Simulation summary

| compound | space group | case | theory | remark | result |
|---|---|---|---|---|---|
| Mo3Ag | P2/m | neutral molybdenum-on-silver antisite, 24-atom cell | DFT (PBEsol) | - | mean density of states in a window of roughly ±0.4 eV centred on E_F 0.727 states/eV per atom |
| HfTa2C3 | P2/m | neutral tantalum monovacancy (site 2 of 3), 24-atom cell | LAK | - | mean density of states in a window of roughly ±0.4 eV centred on E_F 0.178 states/eV per atom |
| CoNiSi4 | R-3m | Ru substituting for Co, 1 in 4 | DFT (PBE) | - | mean density of states in a window of roughly ±0.4 eV centred on E_F 0.230 states/eV per atom |
| ScGe2InTe5 | P3m1 | antimony dopant on a tellurium site (site 1 of 5), 5% Sb | DFT-LDA | doubtful: the average over energy may be far from the value at the Fermi level itself, and can even change the other way | mean density of states in a window of roughly ±0.4 eV centred on E_F 0.371 states/eV per atom |
| Sn2GeSi | R3m | neutral Si-on-Sn antisite (next to 1 Si and 3 Sn), 28-atom cell | DFT (PBEsol) | - | mean density of states in a window of roughly ±0.4 eV centred on E_F 0.190 states/eV per atom |
| TaSi5C6 | P3m1 | neutral silicon monovacancy (site 2 of 5), 48-atom cell | r2SCAN meta-GGA | - | mean density of states in a window of roughly ±0.4 eV centred on E_F 0.190 states/eV per atom |
| Co3NiSi8 | I4/mmm | neutral O interstitial, 24-atom cell | AM05 | - | mean density of states in a window of roughly ±0.4 eV centred on E_F 0.238 states/eV per atom |
| WMo3C4 | Imm2 | tantalum dopant on a tungsten site, 1 in 4 | DFT (PBEsol) | - | mean density of states in a window of roughly ±0.4 eV centred on E_F 0.236 states/eV per atom |
| KTiPBr2 | P-6m2 | tin dopant on a phosphorus site, 1 in 7 | DFT (PBE) | - | mean density of states in a window of roughly ±0.4 eV centred on E_F 0.208 states/eV per atom |
| SnGe | C2/m | under +4.5% of biaxial strain in the (010) plane | DFT (PBE) | - | mean density of states in a window of roughly ±0.4 eV centred on E_F 0.461 states/eV per atom |
| SnSi3C4 | Cm | - | DFT-LDA | - | mean density of states in a window of roughly ±0.4 eV centred on E_F 0.236 states/eV per atom |
| B27 TiSi | - | germanium dopant on a silicon site, 25% Ge | DFT (PBE) | - | mean density of states in a window of roughly ±0.4 eV centred on E_F 0.431 states/eV per atom |
| WGeSi | Cm | - | optB88-vdW | - | mean density of states in a window of roughly ±0.4 eV centred on E_F 0.193 states/eV per atom |
| MnZnS2 | P4/mmm | copper dopant on a manganese site, 1 in 8 | DFT (PBEsol) | - | mean density of states in a window of roughly ±0.4 eV centred on E_F 0.309 states/eV per atom; spin polarization near the Fermi level -5.99 %; total magnetic moment per cell 30.66 μ_B; largest atomic spin magnetic moment 3.877 μ_B |
| Pt2Al3 | P-3m1 | neutral aluminum monovacancy (11-fold site), under -0.8% of biaxial strain in the (0001) plane, 45-atom cell | r2SCAN meta-GGA | - | mean density of states in a window of roughly ±0.4 eV centred on E_F 0.214 states/eV per atom |
| W3MoSi8 | C2/m | - | DFT (PBEsol) | - | mean density of states in a window of roughly ±0.4 eV centred on E_F 0.121 states/eV per atom |
| 9R Li | R-3m | Au substituting for Li (site 1 of 2), 1 in 48 | DFT (PBE) | - | mean density of states in a window of roughly ±0.4 eV centred on E_F 0.461 states/eV per atom |
| lithium-intercalated graphite (LiC6) | - | boron dopant on a carbon site, 8.33% B | r2SCAN meta-GGA | - | mean density of states in a window of roughly ±0.4 eV centred on E_F 0.109 states/eV per atom |
| Ti2NbN3 | P-1 | neutral niobium monovacancy, 24-atom cell | DFT-LDA | - | mean density of states in a window of roughly ±0.4 eV centred on E_F 0.372 states/eV per atom |
| HfTi2N3 | P2/m | carbon dopant on a nitrogen site (site 4 of 4), 1 in 12 | r2SCAN+rVV10 | - | mean density of states in a window of roughly ±0.4 eV centred on E_F 0.376 states/eV per atom |
| MoReS2Te2 | Imm2 | - | DFT (PBE) | - | mean density of states in a window of roughly ±0.4 eV centred on E_F 0.388 states/eV per atom |
| HfZrTiN3 | I4mm | oxygen dopant on a nitrogen site (next to 4 Hf, 1 Ti and 1 Zr), 16.7% O | revTPSS | - | mean density of states in a window of roughly ±0.4 eV centred on E_F 0.369 states/eV per atom |
| Ti5CN4 | C2/m | - | MS2 | - | mean density of states in a window of roughly ±0.4 eV centred on E_F 0.359 states/eV per atom |
| LaPt3Si | Pm | - | DFT (PBE) | - | mean density of states in a window of roughly ±0.4 eV centred on E_F 0.483 states/eV per atom |